formula & symmetry & system & method & remark & result \\
\hline
bare TiN(100) surface & - & reaction Ru(dmbd)(CO)3 → Ru(CO)3* + dmbd* (Ru(dmbd)(CO)3 = tricarbonyl(2,3-dimethylbutadiene)ruthenium) at a full inhibitor layer of acetylacetone (enol) (bound by Hacac → C5H7O2* + ½ H2; 3.4 per nm²), less one molecule per cell,, 1.78 nm² supercell, gas pressure 10 Pa & transition-state theory on rev-vdW-DF2//r2SCAN+rVV10 & not checked against measurements; from a constrained structure, not a true saddle; its electronic state is in doubt; the final products' energy is unknown; with estimated vibrations & log10(net TOF / s⁻¹) at 150 °C, without competing reactions -34.7; log10(net TOF / s⁻¹) at 250 °C, without competing reactions -28.7; log10(net TOF / s⁻¹) at 350 °C, without competing reactions -24.6 \\
Cu(111) with adsorbed AlCl₃ and no other surface species or termination layer & - & molecular adsorption, coverage 1.14 nm⁻² & RPA@PBEsol//r2SCAN+rVV10 & not checked against measurements; counts from the monomer, though the vapour can be largely dimers & binding energy to the surface (negative if bound) -1.02 eV \\
Lu₂Ni₂In & #65 & relaxed using the r2SCAN functional, c the shortest axis and b the longest & PBEsol + Boltzmann transport with a constant mean free path & the same calculation in r2SCAN missed its lab check; a component's sign depends on the scattering that is assumed; so anisotropic that a polycrystal's value can lie far from the mean & ordinary Hall coefficient R0 at 295 K in a weak field parallel to a (negative for electron-like carriers) -3.73 ×10⁻¹⁰ m³/C; low-field Hall coefficient R0 for H ∥ b at T = 295 K 0.601 ×10⁻¹⁰ m³/C; ordinary part of the weak-field Hall coefficient at 295 K for H//c (RH < 0 if electron-like) -0.185 ×10⁻¹⁰ m³/C; direction-averaged initial slope dρ_H/dB of the ordinary Hall resistivity at 295 K (negative if electron-like) -1.11 ×10⁻¹⁰ m³/C \\
electron ionization of gaseous CF₃OCH₃ with neutral loss of CF₃O to leave CH₃⁺ and 2 free electrons & - & parent molecule: methyl trifluoromethyl ether & PBE0-D3(BJ)//ωB97X-D3(BJ) & - & Eth (thermochemical, 0 K) 13.95 eV \\
gaseous (cyclopentadienyl)tris(dimethylamido)hafnium (HfCp(NMe2)3) & - & Hf atom (bonded to 3 N and 5 C), single molecule in vacuum & HSE06 ΔSCF on r2SCAN+rVV10 geometries & its lab check passed, but lacked some of these elements; less sure for a transition metal in a compound & hafnium 4f7/2 core-electron binding energy shift (ΔCEBE) from Hf bonded to 4 Cl in gaseous HfCl₄ -3.88 eV \\
La in place of Hf at the 180° domain wall on (010) in polar orthorhombic (Pca21) HfO2 & - & with the tetragonal pattern kept and the polar layers in register, at -1% biaxial strain across the polar axis, charge -1, defect at (0, 0, 0) of the non-polar parent's cell, one defect per 53 Å² of wall, wall moving with oxygen staying in its cation tetrahedron & LDA on r2SCAN+rVV10 geometries & not checked against measurements & clean-wall barrier for an equal wall area 0.128 eV \\
amorphous InGaZnO₄ generated with a cooling rate of 270 K/ps & - & Zn atom (bonded to 4 O; 2.85 Å from the defect) at an O vacancy (charge 0; the missing O was bonded to 2 In and 1 Zn; nearest metals Zn at 1.7 Å, In at 1.9 Å, In at 2.4 Å, Zn at 2.9 Å and Zn at 3.1 Å) & r²SCAN & not checked against measurements; a learned potential made the glass; with the core hole its sign may differ & initial-state Zn 1s core-level shift (CLS) from the mean Zn binding energy in the defect-free film 0.28 eV; initial-state Zn 1s core-level shift (CLS) from the same atom's binding energy in the pristine structure 0.19 eV \\
S substituting for Si at the coincidence interface of tetragonal MoSi₂(110) with Ta-terminated WC-type TaN(0001) & - & on the highest-compression Si site, 1 solute per 0.71 nm², 4:9 surface-cell ratio, 0.1° in-plane rotation, TaN under 2.8% and 2.5% strain & r²SCAN & not checked against measurements; an idealized interface, with no sites tried inside the TaN & impurity segregation energy with respect to a substitutional lattice site in bulk MoSi₂ (negative if bound) -0.19 eV \\
the gas-phase dissociative electron attachment e⁻ + SF2Br → SF2⁻ + Br & - & - & CCSD(T)//ωB97X-D3(BJ) & not checked against measurements & Eth (thermochemical, 0 K) -1.06 eV \\
the aqueous conversion of [Co(C2H6O7P2)(H2O)4]⁺ (octahedral, singlet, ligand bound by 2 phosphoryl O, protonated at alcohol O and phosphoryl O ×2) to [Co(C2H6O7P2)(H2O)3]⁺ (octahedral, quintet, ligand bound by 1 alcohol O and 2 phosphoryl O, protonated at phosphoryl O ×3) & - & balanced by liquid water; ligand, in any protonation state: 1-hydroxyethane-1,1-diphosphonate & LC-ωPBE-D3(BJ)/SMD//B3LYP-D4 with no outer waters & not checked against measurements & standard Gibbs energy change at 25 °C 7.1 kJ mol⁻¹ \\
Cl-covered Ge(110) & - & reaction SiH4(g) + Cl* → H* + SiH3Cl(g) (exchange with a surface group; the two bonds swap partners) at a surface Ge atom, 1.36 nm² surface cell & transition-state theory on ωB97M-V//r2SCAN+rVV10 with a CCSD(T) cluster correction & not checked against measurements; includes the strain of a crowded layer & common logarithm of the barrier-crossing frequency per free site, in s⁻¹, from the gas at 1 Torr and 300 °C -14.3; common logarithm of the barrier-crossing frequency per free site, in s⁻¹, from the gas at 1 Torr and 400 °C -11.8; common logarithm of the barrier-crossing frequency per free site, in s⁻¹, from the gas at 1 Torr and 500 °C -9.9; log10 of the rate coefficient in s⁻¹ for crossing the barrier out of the adsorbed state at 300 °C -7.7; log10 of the rate coefficient in s⁻¹ for crossing the barrier out of the adsorbed state at 400 °C -5.1 \\
H elimination from adsorbed cyclo[CH₂CH₂CH₂CHCH] to adsorbed cyclo[CH₂CH₂CHCHCH] plus adsorbed H on the Al-terminated Al₃Ti(110) surface & - & - & rev-vdW-DF2 & - & C–H distance in the transition state, breaking bond 1.52 Å; TS imaginary mode frequency with a frozen slab (absolute value) 1120 cm⁻¹; Q_ads^TS (Bader, net) -0.92 e; ZPE correction to Ea,fwd -0.18 eV \\